First-principles data

| Formula | Space group | Case | Theory | Result |
|---|---|---|---|---|
| CaPtAl | Pbcm | neutral Pt-on-Al antisite, 24-atom cell | optB88-vdW | N(E) within ~0.4 eV of E_F 0.438 states/eV per atom |
| Fe3Pt4Ni5 | P-4m2 | neutral Pt vacancy (next to 4 Fe and 8 Ni), 48-atom cell, from the pure elements | DFT (PBEsol) | E_form 2.35 eV |
| AcCN2F | P21/m | (010) surface, 6.2 Å film | r2SCAN meta-GGA | E_surf 0.78 J/m2 |
| Au3Ag3Ga | P63/m | - | DFT (PBEsol) | single-crystal elastic constant C33 193.6 GPa; single-crystal elastic constant C44 21.22 GPa; Hill-averaged Poisson ratio 0.412; speed of sound (longitudinal, polycrystalline) 3.466 km s⁻¹; shear sound speed (polycrystalline) 1.338 km s⁻¹; Debye temperature Θ_D from the average sound velocity 177.0 K |